Simulation summary

r²SCAN predicts that MnO4Pt in I4_1md (remark: not the ground state) has a calculated density of 8.643 g cm⁻³, an average nearest-neighbor distance of 1.897 Å, a unit-cell parameter a of 6.330 Å, a c-axis lattice parameter of 6.024 Å and a mean bond length between the Mn site and its 6 nearest neighbours of 1.900 Å.